DFT results

Ca2HfO4 (Pmc21); r²SCAN; calculated E<sub>g</sub>^dir 5.06 eV
AlLiSi<sub>2</sub>N<sub>4</sub> (Pbca); HSE06; calculated E<sub>g</sub>^dir 5.15 eV
ZrPbO<sub>4</sub> (P2/c); HSE06; calculated E<sub>g</sub>^dir 3.45 eV; calculated electronic band gap E<sub>g</sub> with SOC included 3.31 eV
NiCs<sub>2</sub>O<sub>2</sub> (I4/mmm); HSE06; calculated E<sub>g</sub>^dir 4.22 eV
Ni<sub>6</sub>LiI<sub>12</sub>Br (R-3); HSE06; calculated E<sub>g</sub>^dir 2.02 eV
Mg4RuBr4Cl6 (C2/m); HSE06; calculated E<sub>g</sub>^dir 3.36 eV; calculated electronic band gap E<sub>g</sub> with SOC included 3.11 eV
La5Ta2O12 (C2/m); HSE06; calculated E<sub>g</sub>^dir 1.69 eV
Na<sub>6</sub>O<sub>9</sub>Se<sub>2</sub> (Fm-3m); HSE06; calculated E<sub>g</sub>^dir 3.27 eV
BaSrTaWO3N3 (Cc); r2SCAN+rVV10; calculated E<sub>g</sub>^dir 1.51 eV
Ti<sub>2</sub>Cu<sub>2</sub>La<sub>2</sub>Ba<sub>2</sub>O<sub>11</sub> (P4/mmm); HSE06; calculated E<sub>g</sub>^dir 3.28 eV
Pb<sub>5</sub>O<sub>8</sub> (C2/m); r²SCAN; calculated E<sub>g</sub>^dir 1.63 eV
MoO<sub>5</sub>Te (P2<sub>1</sub>/m); HSE06; calculated E<sub>g</sub>^dir 3.68 eV; calculated electronic band gap E<sub>g</sub> with SOC included 2.88 eV
IrAlCl<sub>6</sub> (Fdd2); HSE06; calculated E<sub>g</sub>^dir 3.84 eV; calculated electronic band gap E<sub>g</sub> with SOC included 3.74 eV
pyrochlore-type scandium pyrosilicate; HSE06; calculated E<sub>g</sub>^dir 5.79 eV; ρ 4.31 g/cm^3; energy relative to the most stable decomposition products 86 meV/atom; vs observed: density 4.28 g/cm³ (pyrochlore)
Cu4Al4PSe6I (F-43m); HSE06; calculated E<sub>g</sub>^dir 1.74 eV
TaSr<sub>4</sub>N<sub>4</sub> (P-1); HSE06; calculated E<sub>g</sub>^dir 0.66 eV; calculated electronic band gap E<sub>g</sub> with SOC included 0.40 eV
PtKCsTe<sub>3</sub> (P-1); HSE06; calculated E<sub>g</sub>^dir 1.38 eV; calculated electronic band gap E<sub>g</sub> with SOC included 1.38 eV
Hf<sub>5</sub>Cd<sub>3</sub>O<sub>13</sub> (R-3); HSE06; calculated E<sub>g</sub>^dir 4.23 eV
cadmium silicon diphosphide (Pna2<sub>1</sub>); HSE06; calculated E<sub>g</sub>^dir 2.34 eV; calculated electronic band gap E<sub>g</sub> with SOC included 2.30 eV; vs observed: CdSiP2 (chalcopyrite, I-42d): smallest direct gap 2.75 eV (300 K, A, B, C transitions unresolved, electroreflectance), band gap 2.2 eV (298 K)
NaCaMg4Cr4Si5O20(AsO4) (I-4c2); r2SCANh; calculated E<sub>g</sub>^dir 4.65 eV; calculated electronic band gap E<sub>g</sub> with SOC included 4.56 eV; ρ 3.96 g/cm^3
Pd<sub>3</sub>Rb<sub>2</sub>S<sub>4</sub> (Fmmm); HSE06; calculated E<sub>g</sub>^dir 2.33 eV; calculated electronic band gap E<sub>g</sub> with SOC included 2.20 eV
ordered MgTe<sub>0.5</sub>Se<sub>0.5</sub> (I-42d); HSE06; calculated E<sub>g</sub>^dir 3.27 eV; calculated electronic band gap E<sub>g</sub> with SOC included 3.08 eV
BaNi<sub>2</sub>As<sub>2</sub>O<sub>8</sub> (R-3); r²SCAN; calculated E<sub>g</sub>^dir 3.10 eV
CdAlAsTe (Pmn21); HSE06; calculated E<sub>g</sub>^dir 1.66 eV; calculated electronic band gap E<sub>g</sub> with SOC included 1.52 eV
MoTeO<sub>6</sub> (R-3); r²SCAN; calculated E<sub>g</sub>^dir 2.49 eV
Li2SiN2 (I-42d); HSE06; calculated E<sub>g</sub>^dir 6.00 eV
stannite Cu2CdSiTe4 (I-42m); HSEsol; calculated E<sub>g</sub>^dir 1.34 eV; ρ 5.93 g/cm^3; energy relative to the most stable decomposition products -13 meV/atom; vs observed: density 5.8811 g/cm³ (tetragonal, calculated from X-ray cell)
MgNiO2 (P4/mmm); HSE06; calculated E<sub>g</sub>^dir 5.17 eV; ρ 5.22 g/cm^3; energy relative to the most stable decomposition products 6 meV/atom
KNbO3 (P-1); HSE06; calculated E<sub>g</sub>^dir 5.14 eV
Ti<sub>6</sub>Cs<sub>2</sub>O<sub>13</sub> (C2/m), spin-unpolarized; HSE06; calculated E<sub>g</sub>^dir 4.46 eV; ρ 4.50 g/cm^3
SbIF2 (Pmn21); HSE06; calculated E<sub>g</sub>^dir 2.81 eV; calculated electronic band gap E<sub>g</sub> with SOC included 2.65 eV
TiCd<sub>4</sub>O<sub>2</sub>F<sub>8</sub> (P4/nmm); HSE06+D3; calculated E<sub>g</sub>^dir 3.86 eV; calculated electronic band gap E<sub>g</sub> with SOC included 2.93 eV; ρ 6.01 g/cm^3; energy relative to the most stable decomposition products 64 meV/atom